First-principles data

Calculations on Ti4Al2CN [P-3m1] (keeping the Zr4Al2CN lattice) with PBEsol yield a mean distance to the nearest neighbour of 2.410 Å and a mean distance from the Ti site to its 3 nearest neighbours of 2.174 Å.

With PBE, we obtain for a sheet of BiSbSeTe2 (in-plane strain: +1%, biaxial) a mean distance to the nearest neighbour of 2.994 Å, a height between the outermost atoms of 7.139 Å, a shortest distance from Sb to its first shell of neighbours of 2.943 Å and a longest distance from Sb to its first shell of neighbours of 3.178 Å.

With PBE+D3(BJ), we obtain for ordered Mg0.5Zn0.5SnO2 [P4mm] (keeping the CdSn2ZnO4 lattice) a mean distance to the nearest neighbour of 2.079 Å and a mean distance from the Mg site to its 4 nearest neighbours of 2.013 Å.

Calculations on Li2CdSiTe4 [I-4] (+6.75% shear strain between [100] and [001]) with PBE yield a mean distance to the nearest neighbour of 2.638 Å, a shortest distance from Te to its first shell of neighbours of 2.533 Å and a longest distance from Te to its first shell of neighbours of 2.879 Å.

Calculations on ordered Ga0.5In1.5O3 [R3] (keeping the ScIn3O6 lattice) with PBE yield a mean distance to the nearest neighbour of 2.109 Å and a mean distance from the Ga site to its 6 nearest neighbours of 2.090 Å.

With PBE, we obtain for GeSi2N4 [Pm] (+3% biaxial strain in the (001) plane, other dimensions held) a mean distance to the nearest neighbour of 1.785 Å, a shortest distance from Si to its first shell of neighbours of 1.754 Å and a longest distance from Si to its first shell of neighbours of 1.819 Å.

Calculations on Ga3AlN3P [P3m1] (+1.5% shear, axes [11-20] and [1-100]) with PBEsol yield a mean distance to the nearest neighbour of 1.979 Å, a shortest distance from Ga to its first shell of neighbours of 1.949 Å and a longest distance from Ga to its first shell of neighbours of 2.210 Å.

Calculations on SbSe3 [P4/mmm] (keeping the AgSe3 lattice) with PBEsol yield a mean distance to the nearest neighbour of 2.758 Å and a mean distance from the Sb site to its 6 nearest neighbours of 2.780 Å.

Calculations on P2TeO8 [Pnnm] (+4.5% equibiaxial strain in (001), other strain components zero) with PBE yield a mean distance to the nearest neighbour of 1.593 Å, a shortest distance from O to its first shell of neighbours of 1.460 Å and a longest distance from O to its first shell of neighbours of 1.623 Å.

Calculations on Cd2Zn2S3Se [R3m] (+3% uniaxial strain along [0001], other dimensions held) with r2SCAN yield a mean distance to the nearest neighbour of 2.460 Å, a shortest distance from Cd to its first shell of neighbours of 2.537 Å and a longest distance from Cd to its first shell of neighbours of 2.667 Å.

Calculations on TiCoSi [P-62m] (-3.6% equibiaxial strain in (11-20), other strain components zero) with PBE yield a mean distance to the nearest neighbour of 2.348 Å, a shortest distance from Ti to its first shell of neighbours of 2.491 Å and a longest distance from Ti to its first shell of neighbours of 3.090 Å.

With PBE, we obtain for LaCuAl3 [I4mm] (on the lattice of LaAuAl3) a mean distance to the nearest neighbour of 2.666 Å and a mean distance from the Cu site to its 5 nearest neighbours of 2.527 Å.

With PBEsol, we obtain for a sheet of InSbTe3 (+1.6% biaxial strain in its plane) a mean distance to the nearest neighbour of 2.966 Å, a height between the outermost atoms of 6.934 Å, a shortest distance from Te to its first shell of neighbours of 2.870 Å and a longest distance from Te to its first shell of neighbours of 3.138 Å.

Calculations on antiperovskite Fe3AlC with PBEsol (remark: doubtful) yield a mean distance to the nearest neighbour of 1.999 Å, a lattice constant a of 3.692 Å and a mean distance from the Fe site to its 2 nearest neighbours of 1.846 Å. In experiments on it, a = 3.758 Å (CaTiO3 type).

Calculations on Ba2BiTaO6 [Pmm2] (keeping the Pb2BiTaO6 lattice) with rVV10 yield a mean distance to the nearest neighbour of 2.137 Å and a mean distance from the Ba site to its 6 nearest neighbours of 2.785 Å.

With PBE, we obtain for LiMgSn [P63/mmc] (keeping the LiHgSn lattice) a mean distance to the nearest neighbour of 3.006 Å and a mean distance from the Mg site to its 3 nearest neighbours of 2.874 Å.